tetragonal La4CuAg [P4/mmm, no. 123] | DFT (r2SCAN) | average partial charge on lanthanum by Bader partitioning: 0.70 e | average partial charge on copper by Bader partitioning: -1.39 e | average partial charge on silver by Bader partitioning: -1.40 e
monoclinic Na2MgSn2S6 [C2/m, no. 12] | DFT (r2SCAN) | calculated bandgap energy: 2.0 eV
BaCu2Sn2 [C2/m] | DFT (r2SCAN) | DOS(E_F): 0.41 per eV per atom
tetragonal V5Ga4 [I4/mmm, no. 139] | DFT (r2SCAN) | Re ε_r at 633 nm wavelength: 13 | imaginary part of the dielectric constant at a wavelength of 633 nm: 28
trigonal BaZr(AsO4)2 [P-3, no. 147] | DFT (r2SCAN) | B_0: 34 GPa
Ba2ScInSe5 [Cmc21] | r2SCAN+rVV10 | unsigned quadrupole coupling constant (QCC) of In: 187 MHz | highest In NQR frequency: 29.5 MHz
In5Bi2 [C2/m] | r2SCAN+rVV10 | average atomic basin volume of indium from Bader analysis: 27.1 Å³ | average atomic basin volume of bismuth from Bader analysis: 34.5 Å³
orthorhombic Ca2Pd2Bi [Immm, no. 71] | DFT (r2SCAN) (remark: metallic, and in good metals electrons carry most of the heat) | Pugh ratio (K/G): 3.14 | P-wave velocity V_P: 3.65 km s⁻¹ | shear-wave speed c_s: 1.73 km s⁻¹ | mean sound velocity v_m: 1.94 km s⁻¹ | θ_D: 202 K | glass limit of κ_lat: 0.48 W/m-K
Co2RhAl3 [P4/mmm] | DFT (r2SCAN) | net magnetic moment μ: 0.0 μB/atom
monoclinic Sr3FeTa2O9 [C2/m, no. 12] | hybrid DFT (HSE06) | calculated minimum direct band gap: 2.24 eV | calculated band gap with SOC: 1.88 eV
rhombohedral Si3H [R-3m, no. 166] | r2SCAN+rVV10 | VB1–VB2 splitting: 0.00 eV
orthorhombic La2AuZn5 [Cmcm, no. 63] | DFT (r2SCAN) | R at λ = 450 nm: 58 % | R at λ = 550 nm: 60 % | R at λ = 633 nm: 61 % | R at λ = 650 nm: 62 %
Pb3U2Se8 [C2/m] | r2SCAN+rVV10 | occupation n_4p per Se atom: 4.4 | selenium 4p band centre (filled states only, valence band top at zero): -2.00 eV
monoclinic GaSbF6 [C2/m, no. 12] | DFT (r2SCAN) | crystallographic density D_x: 4.11 g/cm^3
SrHfS3 [P21/m] | hybrid DFT (HSE06) | calculated minimum direct band gap: 1.85 eV | calculated band gap with SOC: 1.83 eV | calculated minimum vertical band gap in the presence of SOC: 1.85 eV
triclinic SrAl2(SeO3)4 [P-1, no. 2] | hybrid DFT (HSE06) | calculated minimum direct band gap: 5.73 eV | calculated band gap with SOC: 5.65 eV
tetragonal GeS [P4/nmm, no. 129] | r2SCAN+rVV10 | unsigned quadrupole coupling constant (QCC) of S: 0.522 MHz | highest S NQR frequency: 0.261 MHz
PrLuO3 [Pnma] | DFT (r2SCAN) | elastic tensor component C44: 72.8 GPa | elastic tensor component C55: 77.1 GPa | elastic tensor component C66: 86.6 GPa
cubic Ba2ScNpO6 [Fm-3m, no. 225] | r2SCAN+U | E_form: -3.5 eV/atom
hexagonal Sc3Ag3Ge2Si [P-62m, no. 189] | DFT (r2SCAN) | imaginary part of the interband dielectric function at 0.5 eV: 14 | imaginary part of the interband dielectric function at 0.75 eV: 22 | imaginary part of the interband dielectric function at 1 eV: 29 | imaginary part of the interband dielectric function at 1.25 eV: 28 | imaginary part of the interband dielectric function at 1.5 eV: 22 | imaginary part of the interband dielectric function at 2 eV: 19
orthorhombic Ti5Ru6Ga [Immm, no. 71] | DFT (r2SCAN) | plasma frequency ω_p: 3.54 eV | v_F,rms: 5.46 ×10⁵ m/s | λ × ρ_0: 22.7 ×10⁻¹⁶ Ω m² | minimum plasma energy ħω_p: 3.25 eV | maximum plasma frequency: 3.86 eV | resistivity–mean free path product along the best axis: 19.5 ×10⁻¹⁶ Ω m²
HgZnS2 [R3m] | hybrid DFT (HSE06) | calculated bandgap energy: 1.4 eV
monoclinic AgPuBr5 [C2/c, no. 15] | hybrid DFT (HSE06) | calculated bandgap energy: 1.3 eV
indium β-alumina (InAl11O17) | DFT (r2SCAN) | V_zz(In): -4.66 ×10²¹ V/m² | asymmetry parameter of the electric field gradient at In: 0.00 | unsigned quadrupole coupling constant (QCC) of In: 86.9 MHz | highest In NQR frequency: 14.5 MHz